DFT results

* YAuZn₁₁ [C2/m]: r2SCAN meta-GGA ρλ product along the least favorable axis 17.0 ×10⁻¹⁶ Ω m²